r²SCAN+U+rVV10 run on MnO7SeW in C2/m finished: average volume per atom = 13.1 Å3/atom
r²SCAN run on Sr2MgAlN3 in P63mc finished: net magnetic moment μ = 0.00 μB per atom